Computed values

r2SCAN+rVV10 predicts that the reaction H* + H* → H2(g) (recombinative desorption) at neighbouring atoms of two dimers in one row (Si-H and Si-H) on otherwise clean Si(001)-2×1 at ε∥ = +3.0% (2.51 nm² supercell) (remark: this method missed its lab check on barriers; a bare dimer is flat rather than buckled in some state; on this stretched face a flat dimer may be lower) has an activation barrier of 2.27 eV and a backward barrier from the adsorbed products of 0.22 eV.
r2SCAN+rVV10 gives the etch step (*O)2GeF2 + HCl(g) → (*O)GeClF2 + *OH (HCl breaking the Ge-O back bond; once the site has reacted with 1 HF; Ge in place of the reacting Si atom) on low-cristobalite SiO2(101) carrying 4.9 single silanol (≡Si–OH) sites per nm² (cell area 1.63 nm²) (remark: this method missed its lab check on barriers) an E_a (from the adsorbed state) of 0.90 eV, an E(TS) − E(separated reactants) of 0.46 eV and a reverse activation energy of 0.93 eV.